Computed values

Within HSE06 on r2SCAN+rVV10 geometries, a self-standing TiO2(100) film of 6 cationic layers derived from the bulk brookite structure (each surface loses 1 O per 28 Å² cell and gains 2 Cl per O lost, hkl referred to a 9.2 × 5.4 × 5.1 Å cell) (remark: not checked against measurements; the k-mesh can miss a band edge) is found to have an E_vac − E_VBM averaged over both surfaces of 8.59 eV, an EA (average of both surfaces) of 5.46 eV and a calculated Eg (counting any surface states) of 3.14 eV.

F in an interstitial position in wurtzite InN (chemical potentials referenced to the elemental phases) was studied in rev-vdW-DF2 with HSE06 band edges (remark: an unsure finite-size correction; a lower state may be missing; not checked against measurements), where its defect formation energy at mid-gap equals -0.76 eV and its defect charge state q (EF at midgap) equals -1 e.

Al-site Fe in 2H-AlN (charge state +1, 4 unpaired electrons, free-carrier scattering neglected, defect concentration 1 × 10²⁰ cm⁻³) was studied in PBEsol (partly with r2SCAN force constants) + T-matrix and Boltzmann transport (remark: the same calculation in r2SCAN missed its lab check on dopants that give free carriers; the defect's scattering is probably a little low; leaves out scattering by the defect's spin or reorientation; the force constants are rough; sensitive to a small gap between the defect's levels), where its average inverse relaxation time for phonon-defect scattering at 2 THz (force-constant change ΔK only) equals 2.1 ns⁻¹, its average inverse relaxation time for phonon-defect scattering at 3 THz (force-constant change ΔK only) equals 12 ns⁻¹, its average inverse relaxation time for phonon-defect scattering at 4 THz (force-constant change ΔK only) equals 43 ns⁻¹, its average inverse relaxation time for phonon-defect scattering at 6 THz (force-constant change ΔK only) equals 110 ns⁻¹, its average inverse relaxation time for phonon-defect scattering at 8 THz (force-constant change ΔK only) equals 70 ns⁻¹ and its average inverse relaxation time for phonon-defect scattering at 12 THz (force-constant change ΔK only) equals 87 ns⁻¹.

Within RPBE on rescaled r2SCAN geometries, an isolated 0.45 nm thick (100) slab of IrAl (No. 221) (3-atomic-layer slab with two Al-terminated surfaces) is found to have a density of states at the Fermi level of 0.687 states/(eV atom).

Within harmonic transition-state theory on optB88-vdW//rev-vdW-DF2, the reaction Ti(N(CH3)2)4* + H* → Ti(N(CH3)2)3* + HN(CH3)2* on Si-terminated C54-TiSi2(111) (remark: the same calculation in rev-vdW-DF2 missed its lab check on barriers; a lower path, on which other bonds change too, may exist; the barrier may be far too high, as the path may not begin at the reactant's lowest pose; only an estimate, as no saddle converged) is found to have a 200 °C forward rate constant per site at unit coverages, log10(k/s⁻¹) of 2.5, a 300 °C forward rate constant per site at unit coverages, log10(k/s⁻¹) of 4.8, a 400 °C forward rate constant per site at unit coverages, log10(k/s⁻¹) of 6.3 and a log10 of the backward rate constant in site⁻¹ s⁻¹ at 300 °C and unit coverages of 4.4.

the reaction Ru(dmbd)* → Ru(CH3C(CH)C(CH2)CH3)* + H* on Ru(10-15) (dmbd: 2,3-dimethylbutadiene) was studied in r2SCAN+rVV10//rev-vdW-DF2 (remark: this method puts whole depositions too far uphill), where its energy of reaction with all species adsorbed separately equals -0.12 eV.

Within LDA, In-doped wurtzite AlN with In on 8.33% of cation sites ((0001) layer biaxially strained by +1%, one Al44In4N48 quasirandom cell, no configurational averaging) (remark: not checked against measurements) is found to have a static dielectric constant in the c-plane, strain-clamped of 8.55 and an εzz (static, z ∥ c) at constant strain of 10.05.

Within PBE0-D3(BJ)//ωB97X-D3(BJ), electron attachment to an isolated Co(CO)(NO) molecule with dissociation into neutral Co(CO) and the NO⁻ anion (remark: not checked against measurements) is found to have a thermochemical onset at 0 K of 1.97 eV.

Ge-site Hf in ordered GeSe0.75S0.25 (No. 2) (ordered alloy, host site 2i (neighbors: 1 × S, 2 × Se, ⟨d⟩ = 2.53 Å)) was studied in r2SCAN+rVV10 (remark: a lower state may be missing; the spin is unsure), where its number of unpaired electrons in the +2 charge state equals 0.0, its number of unpaired electrons in the +1 charge state equals 1, its number of unpaired electrons in the 0 charge state equals 2 and its μ_Hf in the PAW sphere at defect charge state q = +1 equals 0.40 Bohr magnetons.

Within r2SCAN+rVV10, HfO2:Ce in the polar orthorhombic phase at 12.5% cation substitution, the dopants filling adjacent (010) cation planes in turn (Hf28Ce4O64 supercell, cell shape and volume relaxed to zero stress) is found to have a volume per cation site of 34.13 Å³ and a mean polar shift of the anions from ideal fluorite positions of 0.266 Å.

Within r2SCAN ΔSCF on r2SCAN+rVV10 geometries, a surface Mo atom (bonded to H, O and 10 Mo; 1.2 Å below the adsorbate-free surface's top heavy atom) beside reacted B2H6 (split into B2H5 (on Mo and O) and H (on Mo)) on Mo(110), with half a layer of O in threefold hollows (2×1) (coverage 0.89 per nm²) (remark: its lab check passed, but had no case like this; other products may be lower) is found to have a binding energy of the Mo 3d5/2 photoemission line (zero at the Fermi level, calibrated using one measured line) of 227.82 eV, a binding energy offset of the molybdenum 3d5/2 photoemission peak from the substrate's own peak of -0.08 eV, a Mo 3d5/2 CLS in the initial-state approximation, relative to the substrate peak of 0.04 eV and a screening component of the substrate-referenced molybdenum 3d5/2 binding-energy shift of -0.12 eV.

A Ga atom (neighbours O at 1.78, 1.84 and 1.89 Å; H at 1.71 Å; nearest metal Zn at 2.98 Å; 1.71 Å from the defect) at an O vacancy holding one H (charge -1; as H on metal; the missing O was bonded to 1 In and 2 Ga; nearest metals Ga at 1.9 Å, In at 2.0 Å, Ga at 2.7 Å, Zn at 3.1 Å and Zn at 3.3 Å) in non-crystalline In–Ga–Zn oxide with [In]:[Ga]:[Zn] = 2:1:1 was studied in HSE06 on r2SCAN geometries (remark: such values missed their lab check; a learned potential made the glass; it may ionize in a larger cell; metals trap two of the electrons, and in HSE06 such forms are almost never as stable as charge +1), where its C_Q(⁷¹Ga) equals -24.6 MHz and its quadrupole asymmetry parameter η equals 0.55.